Simulation summary

Calculations on Cu(NO$_3$)(H$_2$O)$_5$+ + NO$_3$- = Cu(NO$_3$)$_2$(H$_2$O)$_4$ + H$_2$O (aqueous) (ligand, in any protonation state: nitrate) with r2SCAN-D4/SMD//B3LYP-D4 with 12 explicit outer waters (remark: the same calculation in ωB97M-V/SMD missed its lab check; the method's mean absolute error on like measurements is 1.9 log units) yield a lg K for complex formation at 25 °C of 1.3.